{"compound": "nickel chromite (NiCr₂O₄)", "space_group": "I4₁/amd", "system": "nickel-site platinum (Pt_Ni), 1-in-4 replacement", "method": "DFT-HSE06", "total magnetic moment per cell [μB]": 28, "max. atomic spin moment ms [μB]": 2.892}
{"compound": "Hg3S2F2", "space_group": "I213", "system": "neutral F interstitial, 28-atom cell", "method": "DFT-r2SCAN", "total magnetic moment per cell [μB]": 1, "max. atomic spin moment ms [μB]": 0.362}
{"compound": "MgAl2O4", "space_group": "Cmcm", "system": "Na substituting for Al, 1 in 12", "method": "DFT-r2SCAN", "total magnetic moment per cell [μB]": 2, "max. atomic spin moment ms [μB]": 0.523}
{"compound": "Cd₂ZnS₂Te", "space_group": "P3m1", "system": "neutral vacant cadmium site (Va_Cd) (site 1 of 4), 36-atom supercell", "method": "DFT-r2SCAN", "remark": "doubtful", "total magnetic moment per cell [μB]": 0.264, "max. atomic spin moment ms [μB]": 0.051}
{"compound": "Mg₂ZrO₄", "space_group": "C2/m", "system": "neutral vacant magnesium site (Va_Mg), 42-atom supercell", "method": "LAK", "total magnetic moment per cell [μB]": 2, "max. atomic spin moment ms [μB]": 0.565}
{"compound": "Cd6Zn2Se5Te3", "space_group": "P3m1", "system": "Sb substituting for Se (site 2 of 5), 1 in 15", "method": "DFT-PBEsol", "remark": "doubtful", "total magnetic moment per cell [μB]": 0.131, "max. atomic spin moment ms [μB]": 0.026}
{"compound": "LaCoH₆", "space_group": "R3̄m", "system": "lanthanum-site zirconium (Zr_La), 1-in-4 replacement", "method": "PBEsol+SOC", "remark": "doubtful", "total magnetic moment per cell [μB]": 0.332, "max. atomic spin moment ms [μB]": 0.097, "largest orbital moment magnitude on any atom [μB]": 0.005}
{"compound": "nickel orthosilicate (Ni₂SiO₄)", "space_group": "Fd3̄m", "system": "oxygen-site selenium (Se_O), 1-in-16 replacement", "method": "DFT-r2SCAN", "total magnetic moment per cell [μB]": 16, "max. atomic spin moment ms [μB]": 1.701}
{"compound": "potassium bismuthate (KBiO₃)", "space_group": "Pn3̄", "system": "neutral vacant potassium site (Va_K) (3-fold site), 60-atom supercell", "method": "SCAN+rVV10", "total magnetic moment per cell [μB]": 1, "max. atomic spin moment ms [μB]": 0.044}
{"compound": "tetragonal germanium dioxide", "system": "germanium-site tungsten (W_Ge), 1-in-16 replacement", "method": "DFT-r2SCAN", "total magnetic moment per cell [μB]": 1.926}
{"compound": "LiMgN", "space_group": "F-43m", "system": "Pb substituting for Li, 1 in 16", "method": "DFT-PBEsol", "remark": "doubtful: the moment doesn't fit the electron count, so bands are partly filled on this k-mesh", "total magnetic moment per cell [μB]": 0.778, "max. atomic spin moment ms [μB]": 0.038}
{"compound": "ordered CdS₀.₁₂₅Se₀.₈₇₅", "space_group": "P3m1", "system": "neutral vacant cadmium site (Va_Cd) (site 6 of 8), 48-atom supercell", "method": "DFT (LDA)", "remark": "doubtful: the moment doesn't fit the electron count, so bands are partly filled on this k-mesh", "total magnetic moment per cell [μB]": 0.821, "max. atomic spin moment ms [μB]": 0.139}
{"compound": "CaMg5Se6", "space_group": "C2/m", "system": "neutral Mg vacancy (site 3 of 3), 36-atom cell", "method": "DFT-PBEsol", "remark": "doubtful: the moment doesn't fit the electron count, so bands are partly filled on this k-mesh", "total magnetic moment per cell [μB]": 0.568, "max. atomic spin moment ms [μB]": 0.061}
{"compound": "NaHCN₂", "space_group": "Pbcm", "system": "carbon-site gallium (Ga_C), 1-in-8 replacement", "method": "r2SCAN+SOC", "total magnetic moment per cell [μB]": 0.999, "max. atomic spin moment ms [μB]": 0.554, "largest orbital moment magnitude on any atom [μB]": 0.000}
{"compound": "orthorhombic yttrium orthoaluminate", "system": "aluminum-site chromium (Cr_Al), 1-in-8 replacement", "method": "DFT-PBEsol", "total magnetic moment per cell [μB]": 3, "max. atomic spin moment ms [μB]": 2.410}
{"compound": "TaOI2", "system": "neutral Ta vacancy in a sheet, 32-atom cell", "method": "HISS", "total magnetic moment per cell [μB]": 1, "max. atomic spin moment ms [μB]": 0.251}